DFT results

Formula	Symmetry	Case	Theory	Remark	Result
HfTiSSe3	-	2D slab	HSE06 hybrid DFT	-	theoretical max. energy gap near EF 0.705 eV; theoretical E_gap (HOMO-LUMO) 0.705 eV
Sc4Al4SO11	P1	close pair	HSE06 hybrid DFT	-	theoretical max. energy gap near EF 4.860 eV; theoretical E_gap (HOMO-LUMO) 4.860 eV; energy change ΔE on forming the pair from isolated defects -0.795 eV
Ti3Ni5	No. 38	-	MACE-MPA-0 (machine-learned potential)	-	Hill-averaged shear modulus GH 51.08 GPa; polycrystalline Young's modulus (Hill) 138.1 GPa; ω_max(Γ) of the simulation cell 282.6 cm-1; alloy formation energy referenced to the P63/mmc phases of titanium and nickel -374.7 meV/atom; polycrystalline Poisson's ratio ν (Hill average) 0.352; isotropic aggregate VP 5.575 km s⁻¹
BaZn3P3	No. 223	V_P[0] center, 28-site supercell	r2SCAN meta-GGA	-	average outward displacement of the defect's nearest neighbors -0.273 Å; largest displacement magnitude among host-lattice atoms 0.287 Å
LaIrGeN	-	(100) surface slab, roughly 10 angstroms thick, using the ordered phase's crystallographic axes, outermost iridium atoms replaced by cobalt	HSE06 hybrid DFT	-	theoretical electronic band gap 0.00 eV
Pt4S3Se3Te2	No. 8	2D slab, 1 monolayer	HISS+SOC	doubtful: this k-mesh is coarse for a metal	EA 4.99 eV
C15 ZrCo2	No. 227	W_Zr center, on 1 of 8 sublattice sites	r2SCAN meta-GGA	-	lattice parameter a 6.806 Å; mean dopant–neighbour distance over the 16 closest atoms 2.806 Å; atomic volume change ΔΩ/Ω0 -1.471 %
Zr4RhGe	No. 97	Y_Zr center, on 1 of 16 sublattice sites	r2SCAN meta-GGA	-	lattice parameter a 6.633 Å; c lattice constant 5.480 Å; mean dopant–neighbour distance over the 15 closest atoms 3.290 Å; atomic volume change ΔΩ/Ω0 1.378 %
Pb2STe	No. 160	(11-20) slab, 6.4 Å thick film	DFT-LDA	-	ionisation energy 4.80 eV
MgLaPd2	R-3m	(10-10) surface, 7.8 Å film	HISS	-	theoretical electronic band gap 0.00 eV
NbW3Co8	No. 115	-	r2SCAN+rVV10	doubtful: it includes the strain energy of another functional's geometry	ΔH_mix relative to NbCo2 (Fd-3m) and WCo2 (Fd-3m) -18.89 meV/atom
ScTi3	No. 194	Ti_i[0] center, 24-site supercell	r2SCAN meta-GGA	-	N(E) within ~0.4 eV of EF 1.141 states/eV per atom
InGa3P3As	No. 160	(11-20) slab, 5.9 Å thick film	HISS	-	ionisation energy 5.95 eV
La5Y3S8	No. 166	Sr_La center (site 1 of 3), on 1 of 10 sublattice sites	HSE06 hybrid DFT	-	substitutional energy 0.36 eV
Sn2SiGe2	C2/m	-	HSE06 hybrid DFT	-	theoretical electronic band gap 0.00 eV
TaSe2	No. 166	-	HSE06+D3(BJ)	doubtful: it includes the strain energy of another functional's geometry	ΔEf -0.87 eV atom⁻¹
Si3GeO8	No. 81	-	RS-DDH	-	theoretical electronic band gap 9.61 eV
ZrSn3S7Se	No. 1	V_S[0] center (site 6 of 7), 24-atom supercell, elemental reference states	SCAN+rVV10	doubtful: it includes the strain energy of another functional's geometry	formation energy 1.73 eV
Pt3Cu8	No. 12	C_i[0] center, 33-atom supercell, Pt-rich conditions	r2SCAN+SOC	doubtful: it includes the strain energy of another functional's geometry	formation energy 2.44 eV
FePd3	No. 139	V_Pd[0] center (site 1 of 3), 32-site supercell	r2SCAN meta-GGA	-	average outward displacement of the defect's nearest neighbors -0.052 Å; largest displacement magnitude among host-lattice atoms 0.116 Å
Mg4NbRh5	P4/mmm	-	DFT-LDA	doubtful: it includes the strain energy of another functional's geometry	ΔEf -0.47 eV atom⁻¹
Pt3In2	No. 194	Mg_In center (site 1 of 3), on 1 of 16 sublattice sites	r2SCAN meta-GGA	-	substitutional energy -0.32 eV
SrLaTi2O6	No. 121	V_O[0] center (4-fold site), 40-site supercell	r2SCAN meta-GGA	-	average outward displacement of the defect's nearest neighbors 0.001 Å; largest displacement magnitude among host-lattice atoms 0.228 Å
Zn3As2O8	P-1	-	PBEsol+U	-	direction-averaged hole mass mh (harmonic mean) 1.985 m₀; Hill-averaged shear modulus GH 31.69 GPa; polycrystalline Young's modulus (Hill) 83.53 GPa; ω_max(Γ) of the simulation cell 832.5 cm-1; polycrystalline Poisson's ratio ν (Hill average) 0.318; isotropic aggregate VP 4.892 km s⁻¹
Fe6PdNi5	No. 65	(0 1 0) slab, 15.9 Å thick film	HSE12s	-	theoretical electronic band gap 0.00 eV
SrNi4P2	No. 65	-	PET-OMat-S (machine-learned potential)	-	ΔEf -0.60 eV atom⁻¹
V4CrMo4	No. 12	-	r2SCAN meta-GGA	doubtful: the reference from which the result counts may be unsound	ΔEf -0.07 eV atom⁻¹
chalcopyrite CuGaTe2	-	Ru_Ga center, on 1 of 10 sublattice sites	HSE06 hybrid DFT	-	total spin moment ms of the cell 1 μ_B; maximum spin magnetic moment on a single atom 0.750 μ_B
PbSnTe2	No. 160	(11-20) slab, 4.4 Å thick film	MS2	-	EA 4.06 eV
Sr14CaMg	P4/mmm	neutral Sr vacancy (site 2 of 5), 32-atom cell	HSEsol	-	N(E) within ~0.4 eV of EF 1.054 states/eV per atom
Rh4Ni	No. 71	-	PET-OMat-S (machine-learned potential)	without LO-TO splitting	ω_max(Γ) 218 cm-1
YV2Pd9	No. 123	Ag_Pd center (site 2 of 4), on 1 of 18 sublattice sites	r2SCAN meta-GGA	doubtful	substitutional energy 0.54 eV